With rev-vdW-DF2//r²SCAN+rVV10, we obtain for the etch step (*O)3SiF + HF(g) + HF(g) → (*O)2SiF2 + *OH + HF(g) (HF breaking the Si-O back bond, with a second HF as the proton's relay) on amorphous SiO<sub>2</sub> with 1.4 × 10¹⁴ free OH groups/cm² (at the Si that starts bonded to F at 1.58, O at 1.63, O at 1.63 and O at 1.65 Å, whose 1.65 Å bond breaks, 1.45 nm² cell) (remark: not checked against measurements; a lower adsorbed state, with the proton already passed, may exist; one patch of a glass that a learned potential made; one site of one small amorphous model; the surface is metastable, as it has a lower form) a coadsorption energy E<sub>coads</sub> of both reactant molecules (negative = bound) of -0.78 eV.
Calculations on the reaction Si(CH3)3(OC(CF3)(CHC(CF3)(O)))* → hfac* + Si(CH3)3* on Cu(111) (hfac: hexafluoroacetylacetonate) with RPBE//rev-vdW-DF2 (remark: not checked against measurements) yield a ΔE<sub>rxn</sub> (species adsorbed separately) of -0.24 eV.
Calculations on the reaction SiHN(C(CH3)(NCH3))(CH3)* → Me-amd* + SiH* on Si-terminated IrSi(011) (axes b < a < c) (Me-amd: N,N'-dimethylacetamidinate) with r²SCAN+rVV10//rev-vdW-DF2 (remark: the same calculation in rev-vdW-DF2 missed its lab check; the saddle has no imaginary mode on a rigid slab) yield an intrinsic activation energy of the surface step, from the adsorbed reactant of 0.90 eV.
Calculations on an O atom (neighbours Zn at 1.89 Å (which has 4 O), Zn at 1.96 Å (4 O), In at 2.09 Å (5 O), Zn at 2.19 Å (5 O); 2.5 Å from the defect) at an O vacancy (charge +2; the missing O was bonded to 3 In and 1 Zn; nearest metals In at 2.1 Å, In at 2.4 Å, Zn at 2.5 Å, In at 2.8 Å and Zn at 3.1 Å) in amorphous indium gallium zinc oxide with an atomic ratio of In:Ga:Zn = 2:1:1 with HSE06 ΔSCF on r²SCAN geometries (remark: not checked against measurements; a learned potential made the glass; includes a lasting rearrangement of the glass; without the cell's charged background, about 0.2 eV higher per unit of positive charge) yield an O 1s binding energy relative to the average for oxygen in the defect-free film of -0.34 eV.